DFT results

- CsRbPb2Cl6 (space group Pmn21): r2SCAN lowest zone-center optical phonon frequency (negative if imaginary) 22.21 cm-1, average high-frequency dielectric constant 3.231, direction-averaged n(0) 1.797